Calculated properties

| compound | system | theory | remark | stable charge q for E_V ≤ E_F ≤ E_C of Si [e] |
|---|---|---|---|---|
| interstitial O near the interface of HfO2/SiO2 on Si(110) | 0.7 Å into the amorphous SiO2 from interface 1, the upper (110) face of Si against SiO2, bonded to 2 Si at charge 0, bonded to 2 Si at charge -2 | HSE06 hybrid DFT | one site in one model; shallow levels aren't counted; the defect moves or rebonds away from this site | 0.00 |
| oxygen vacancy near the interface of silicon (001) with Si4O5N2 | in the amorphous Si4O5N2, 0.6 Å away from interface 1 | r2SCAN meta-GGA | one site in one model; shallow levels aren't counted | 0.00 |